- free-standing Hf0.5Zr0.5O2 slab (parent phase: tetragonal P42/nmc, orientation: (101), cation layers: 6), hkl for a, b, c = 3.6, 3.6, 5.2 Å, Hf and Zr on alternating planes, no adsorbates, 2 Dy_Hf and 1 V_O in each 45 Å² surface cell, dopants in the first subsurface cation layer: r2SCAN+rVV10 (remark: not checked against measurements) mean change on doping in the bond vectors of cation layer 1 (counted from the face near the dopants) 0.52 Å, mean change on doping in the bond vectors of cation layer 2 (counted from the face near the dopants) 0.32 Å, mean change on doping in the bond vectors of cation layer 3 (counted from the face near the dopants) 0.11 Å, mean change on doping in the bond vectors of cation layer 4 (counted from the face near the dopants) 0.06 Å, mean change on doping in the bond vectors of cation layer 5 (counted from the face near the dopants) 0.03 Å, mean change on doping in the bond vectors of cation layer 6 (counted from the face near the dopants) 0.02 Å
- freestanding ZrO2 membrane with (-111) faces and 6 cation layers, derived from the monoclinic P21/c polymorph, clean surfaces, 1 Ca substituting for Zr and 1 O vacancy per 44 Å² cell, dopants in the surface cation layer: r2SCAN+rVV10 (remark: not checked against measurements) mean change on doping in the bond vectors of cation layer 1 (counted from the face near the dopants) 0.41 Å, mean change on doping in the bond vectors of cation layer 2 (counted from the face near the dopants) 0.08 Å, mean change on doping in the bond vectors of cation layer 3 (counted from the face near the dopants) 0.02 Å, mean change on doping in the bond vectors of cation layer 4 (counted from the face near the dopants) 0.01 Å, mean change on doping in the bond vectors of cation layer 5 (counted from the face near the dopants) 0.00 Å, mean change on doping in the bond vectors of cation layer 6 (counted from the face near the dopants) 0.00 Å
- freestanding ZrO2 membrane with (-111) faces and 6 cation layers, derived from the monoclinic P21/c polymorph, bare, doped with 1 N for O and 1 F for O per 44 Å² cell, dopants in the second cation layer: r2SCAN+rVV10 (remark: not checked against measurements) mean change on doping in the bond vectors of cation layer 1 (counted from the face near the dopants) 0.13 Å, mean change on doping in the bond vectors of cation layer 2 (counted from the face near the dopants) 0.14 Å, mean change on doping in the bond vectors of cation layer 3 (counted from the face near the dopants) 0.03 Å, mean change on doping in the bond vectors of cation layer 4 (counted from the face near the dopants) 0.01 Å, mean change on doping in the bond vectors of cation layer 5 (counted from the face near the dopants) 0.00 Å, mean change on doping in the bond vectors of cation layer 6 (counted from the face near the dopants) 0.00 Å
- a free-standing (101) film of 6 cation layers cut from tetragonal (P42/nmc) ZrO2, indexed on a 3.6 × 3.6 × 5.2 Å cell, 1×2 cell, bare, doped with 2 Y for Zr and 1 O vacancy per 91 Å² cell, dopants in the middle layers: r2SCAN+rVV10 (remark: not checked against measurements) mean change on doping in the bond vectors of cation layer 1 (counted from the surface, mean of both faces) 0.14 Å, mean change on doping in the bond vectors of cation layer 2 (counted from the surface, mean of both faces) 0.15 Å, mean change on doping in the bond vectors of cation layer 3 (counted from the surface, mean of both faces) 0.21 Å